rev-vdW-DF2 gives SiICH2CHCH2(ads) → SiCH2CHCH2(ads) + I(ads) on CoSi(100) with mixed Co/Si termination (remark: not checked against measurements) a reaction energy (each species adsorbed separately) of 0.33 eV. r²SCAN+rVV10 gives the reaction O-H* + TiCl4 → O-TiCl3* + HCl at a full inhibitor layer of butanethiol (bound by BuSH + OH* → C4H9S* + H2O; 2.7 per nm²), less one molecule per cell, on amorphous TiO2 with 4.1 OH per nm² (1.46 nm² cell) (remark: not checked against measurements; one patch of a glass that a learned potential made) a reaction energy (from the separated reactants to the adsorbed products) of -0.62 eV and a reaction energy (from the separated reactants to the separated products) of -0.45 eV. RPBE//rev-vdW-DF2 gives the reaction cyclo[C(C(CH)(CH3))CCHC(CH3)(O)CHCH]* → cyclo[C(C(C)(CH3))CCHC(CH3)(O)CHCH]* + H* on Ru(10-11) (remark: not checked against measurements) a reaction energy (each species adsorbed separately) of -0.05 eV. optB88-vdW//rev-vdW-DF2 gives the dissociation step *CH3C(C)(CH3)NH2 → *CH3C(C)CH3 + *NH2 on the (111) facet of Ir (remark: not checked against measurements) a reaction energy (each species adsorbed separately) of -0.21 eV.